Computed values

DFT (r2SCAN) predicts that MnPd₈ in I4/mmm (spins alternating (101) planes) has a net spin moment of 0.00 μ_B/atom.